Cl substituting for Si at the metastable form of the coincidence interface of Si-terminated NiSi2(111) with N-terminated TiN(111), 1 solute per 0.88 nm², 7:12 surface unit cell match, twist angle 10.9°, TiN strain -2.8% and -2.8% / DFT (PBEsol) (remark: not checked against measurements; an idealized interface, with no sites tried inside the TiN; the clean interface may be only metastable; the solute relaxes over 1 Å off that site) / segregation energy at the most stable site, relative to a substitutional site in bulk NiSi2 (negative = favorable segregation) -1.62 eV
substitutional Co on the Si sublattice at the Σ5 (210)/[001] STGB in fluorite NiSi2, Si substitutional site, 1.3 Å off the boundary plane, 1 solute/1.30 nm² / DFT (r2SCAN) (remark: not checked against measurements) / impurity segregation energy with respect to a substitutional lattice site in bulk NiSi2 (negative if bound) -0.25 eV